Calculated properties

According to r²SCAN, hydrogen interstitial near the interface of nitrided SiO2 on polar 4H-SiC surfaces (depth 0.3 Å in a-SiO2 from interface 2, C-face 4H-SiC(000-1)/nitrided SiO2, binds to 1 N in charge state +1 and to 1 C in charge state -1) (remark: one site in one model; a metastable level in HSE06; includes a wider rearrangement of the stack; its rebonding leaves an atom further out short of a bond; the same calculation in HSE06 missed its lab check) has a transition level above valence band of 4H-SiC (+1/0) of 0.94 eV and a transition level above valence band of 4H-SiC (0/-1) of 1.18 eV.